DFT results

Within PET-OMat-S (machine-learned potential), Eu3MgSe2Te2 (R3m) is found to have a lowest q = 0 optical phonon frequency ν_opt (minus sign if imaginary) of 43.64 1/cm.